Task: estimate the hybrid DFT (HSE06) result for a vacancy of C next to interstitial H in 3C-SiC [F-43m] (3C polytype, charge 0, spin 1/2, about C2v symmetry, nucleus: Si with 4 C at 1.87 to 1.89 Å, 3.0 Å from the atom with the most spin, mean of 4 alike) (remark: the isotropic part lacks core polarization).
Answer: Si-29 contact hyperfine constant -14.7 MHz and anisotropic ²⁹Si hyperfine constant b (A∥ = a + 2b) -1.24 MHz

Q: What does hybrid DFT (HSE06) give for Al on Si's site next to a vacancy of Si in diamond cubic Si [Fd-3m] (charge -2, spin 1/2, about C2h symmetry, nucleus: Si with 3 Si at 2.35 to 2.41 Å and 1 Al at 2.74 Å, with the most spin, mean of 4 alike) (remark: the isotropic part lacks core polarization)?
A: The Si-29 contact hyperfine constant is -155 MHz and the anisotropic ²⁹Si hyperfine constant b (A∥ = a + 2b) is -16.1 MHz.

Task: estimate the r2SCAN on HSE06 geometries result for a missing O atom complexed with B replacing Si in quartz (silicon(IV) oxide) [P3₂21] (charge 0, spin 1/2, about C1 symmetry, nucleus: Si with 3 O at 1.62 to 1.63 Å, with the most spin) (remark: the isotropic part lacks core polarization).
Answer: Si-29 contact hyperfine constant -1169 MHz and anisotropic ²⁹Si hyperfine constant b (A∥ = a + 2b) -56.9 MHz

Task: estimate the PBEsol on HSE06 geometries result for C replacing N complexed with B replacing Si in beta-trisilicon tetranitride (charge +1, spin 1/2, on the N site with 3 Si at a mean 1.73 Å, about C1 symmetry, nucleus: Si with 4 N at 1.70 to 1.91 Å, 2.71 Å from the atom with the most spin) (remark: the isotropic part lacks core polarization).
Answer: Si-29 contact hyperfine constant -21.7 MHz and anisotropic ²⁹Si hyperfine constant b (A∥ = a + 2b) -2.21 MHz

Task: estimate the r2SCAN on HSE06 geometries result for an O-on-N antisite defect in sinoite (disilicon dinitride oxide) (charge -2, spin 1/2, about C1 symmetry, nucleus: Si with 1 O at 1.71 Å and 2 N at 1.78 to 1.82 Å, 2.58 Å from the atom with the most spin) (remark: this charge is never the stable one; the isotropic part lacks core polarization).
Answer: Si-29 contact hyperfine constant 115 MHz and anisotropic ²⁹Si hyperfine constant b (A∥ = a + 2b) -17.1 MHz